Simulation summary

LuTaO₄ [Cmcm]
functional: r2SCAN+D3(BJ)-ATM
me*: 0.53 m0

Ti₂PtPdGa₂ [P6̄m2], at 12 GPa
functional: DFT (PBEsol)
lowest zone-center optical phonon frequency (negative if imaginary): 67.12 cm^-1